DFT results

* Sc2PdAg (Fm-3m): HSE06 hybrid DFT (remark: without LO-TO splitting) highest phonon wavenumber at q = 0 (without LO–TO splitting) 233 cm^-1
* HgSnBi2 (#122): PET-OMat-S (machine-learned potential) (remark: without LO-TO splitting) highest phonon wavenumber at q = 0 (without LO–TO splitting) 141 cm^-1
* KZn2BO3Cl2 (#155), +1.5% isotropic strain within the (0001) plane: GGA-PBEsol (remark: without LO-TO splitting) highest phonon wavenumber at q = 0 (without LO–TO splitting) 1230 cm^-1
* Zn2SSe (Pmn21): GGA-PBEsol (remark: without LO-TO splitting) highest phonon wavenumber at q = 0 (without LO–TO splitting) 316 cm^-1
* InAl2P2As (#44): PET-OMat-S+D3(BJ) (machine-learned potential) (remark: without LO-TO splitting) highest phonon wavenumber at q = 0 (without LO–TO splitting) 438 cm^-1
* Mg6Ir2Cu (#164): GGA-PBEsol (remark: without LO-TO splitting) highest phonon wavenumber at q = 0 (without LO–TO splitting) 342 cm^-1
* AgIn4AlSe8 (P-42m): r2SCAN meta-GGA (remark: without LO-TO splitting) highest phonon wavenumber at q = 0 (without LO–TO splitting) 359 cm^-1
* Si (Ia-3), at 2 GPa: GFN1-xTB (tight binding) (remark: without LO-TO splitting) highest phonon wavenumber at q = 0 (without LO–TO splitting) 415 cm^-1 [lab value: Si (diamond, Fd-3m) at ambient pressure: highest zone-centre phonon 520.2 cm⁻¹ (single crystal, 298 K, Raman scattering)]